vdW-DF-C09 predicts that ordered HfS₀.₆SeTe₀.₄ (P3m1) (+3% (0001) biaxial strain) has a D(E) averaged from about 0.4 eV below to about 0.4 eV above EF of 0.200 states/eV per atom. PBEsol gives CuInSn (P4₂/mmc) (same cell size and shape as AuInSn) a ρλ along the c-axis of 11.15 10⁻¹⁶ Ω m². MS2 predicts that ZrAuAl (F-43m) has a volume of 20.5 Å³ per atom. r2SCAN+rVV10+SOC gives KY₂NbO₆ (C2/m) a volume of 13.8 Å³ per atom. HSE06 gives NbNi₂ (Immm) a D(E) averaged from about 0.2 eV below to about 0.2 eV above EF of 0.452 states/eV per atom and a mean Fermi speed of 6.088 10⁵ m/s. LDA (VWN) gives TiNi₅ (Cmmm) a D(E) averaged from about 0.2 eV below to about 0.2 eV above EF of 1.041 states/eV per atom. PBEsol predicts that La₃AlO (Pm3̄m) has a D(E) averaged from about 0.2 eV below to about 0.2 eV above EF of 0.580 states/eV per atom, a Hill shear modulus of 41.17 GPa, a Young's modulus (Voigt–Reuss–Hill average) of 104.1 GPa, a C11 of 139.9 GPa, a C12 of 40.61 GPa and a C44 of 36.32 GPa. PBEsol predicts that RbMgSbBr₆ (P312) has a formation energy from the elements of -1.32 eV per atom.